According to RPBE, the (110) surface of IrSn4 in Ccce (11.3 Å film) (remark: doubtful: it includes the strain energy of another functional's geometry) has a surface energy of 0.64 J/m2.
At the PBEsol level, the (100) surface of Li2AgF6 in P42/mnm, #136 (slab thickness = 9.5 Å) shows a surface energy of 0.30 J/m2.
At the MEAM (force field) level, the (100) surface of Co6Pd in C2/m (4.2 Å film) shows a surface energy of 2.06 J/m2.
According to PET-OMat-S (machine-learned potential), the (010) surface of W2MoGe2Si4 in C2/m, #12 (slab thickness = 4.6 Å) has a surface energy of 1.77 J/m2.
According to MACE-MPA-0 (machine-learned potential), the (100) surface of ordered Ge0.5Si0.5O2 in Cmmm, #65 (slab thickness = 15.3 Å) has a surface energy of 1.13 J/m2.
At the PET-OMAD-S (machine-learned potential) level, the (010) surface of marcasite-type OsP2 (slab thickness = 17.7 Å) shows a surface energy of 2.05 J/m2.
At the SevenNet-l3i5 (machine-learned potential) level, the (11-20) surface of wurtzite CdSe (slab thickness = 6.4 Å) shows a surface energy of 0.26 J/m2.
According to MACE-MPA-0 (machine-learned potential), the (110) surface of Ru2PtNi in P4mm (7.6 Å film) has a surface energy of 2.40 J/m2.